DFT results

cubic Sr2CrVO6 (Fm-3m, no. 225), B_i[0] defect, 40-atom cell by PBE (remark: doubtful: the moment doesn't fit the electron count, so bands are partly filled on this k-mesh) => net magnetic moment of the simulation cell (spin only) 10.86 μ_B, largest on-site spin moment 2.594 μ_B
tetragonal SnSiS4 (P-4m2, no. 115), V_Si[0] defect, 24-atom cell by r²SCAN+rVV10 (remark: doubtful: the moment doesn't fit the electron count, so bands are partly filled on this k-mesh) => net magnetic moment of the simulation cell (spin only) 3.81 μ_B, largest on-site spin moment 0.478 μ_B
tetragonal chromium mononitride (CrN) (I4/mmm, no. 139), O_N defect, 1 in 16 by r²SCAN+rVV10 => net magnetic moment of the simulation cell (spin only) 0.023 μ_B, largest on-site spin moment 2.300 μ_B
hexagonal KSnP (P63mc, no. 186), V_Sn[0] defect, 24-atom cell by PBEsol (remark: doubtful: the moment doesn't fit the electron count, so bands are partly filled on this k-mesh) => net magnetic moment of the simulation cell (spin only) 0.889 μ_B, largest on-site spin moment 0.102 μ_B
tetragonal Mg2SnSiN4 (I-4, no. 82), V_Mg[0] defect (site 1 of 2), 32-atom cell by revPBE => net magnetic moment of the simulation cell (spin only) 2 μ_B, largest on-site spin moment 0.484 μ_B
In3GaAlAs5 (Cm), neutral As vacancy (next to 1 Al and 3 In), 30-atom cell by LDA (remark: doubtful) => net magnetic moment of the simulation cell (spin only) 0.000 μ_B, largest on-site spin moment 0.000 μ_B
Ca2Ti2MnO8 (C2/m), neutral O vacancy (next to 2 Ti), 26-atom cell by r2SCAN => net magnetic moment of the simulation cell (spin only) 8 μ_B, largest on-site spin moment 3.700 μ_B
SrSi6N8 (Imm2), C substituting for N (site 1 of 3), 1 in 16 by PBEsol => net magnetic moment of the simulation cell (spin only) 1 μ_B, largest on-site spin moment 0.340 μ_B
rhombohedral Sn3SiO8 (R-3, no. 148), Bi_Sn defect, 1 in 6 by LAK => net magnetic moment of the simulation cell (spin only) 0.968 μ_B, largest on-site spin moment 0.141 μ_B
trigonal MgZnO2 (P3m1, no. 156), Ni_Zn defect, 1 in 9 by r2SCAN => net magnetic moment of the simulation cell (spin only) 2 μ_B, largest on-site spin moment 1.620 μ_B
monoclinic TiSi2O6 (C2, no. 5), V_Si[0] defect, 36-atom cell by PBE => net magnetic moment of the simulation cell (spin only) 4 μ_B, largest on-site spin moment 0.743 μ_B
Mo2SSe3 (P-3m1), Nb substituting for Mo (next to 3 S and 3 Se), 1 in 12 by r²SCAN+D3(BJ) (remark: doubtful) => net magnetic moment of the simulation cell (spin only) 0.124 μ_B, largest on-site spin moment 0.036 μ_B
orthorhombic Mg3Zn2O5 (Immm, no. 71), As_O defect (site 1 of 3), 20% As by WC (remark: doubtful) => net magnetic moment of the simulation cell (spin only) 0.111 μ_B, largest on-site spin moment 0.092 μ_B
orthorhombic SnSiO4 (Cmmm, no. 65), V_Sn[0] defect, 24-atom cell by PBEsol (remark: doubtful: the moment doesn't fit the electron count, so bands are partly filled on this k-mesh) => net magnetic moment of the simulation cell (spin only) 1.407 μ_B, largest on-site spin moment 0.137 μ_B
willemite-II silicon nitride, Sb_Si defect, 16.7% Sb by HSE06 (remark: doubtful) => net magnetic moment of the simulation cell (spin only) 0.037 μ_B, largest on-site spin moment 0.007 μ_B
Li2MnN2 (P-3m1), C substituting for N, 4.17% C by r2SCAN => net magnetic moment of the simulation cell (spin only) 35 μ_B, largest on-site spin moment 2.674 μ_B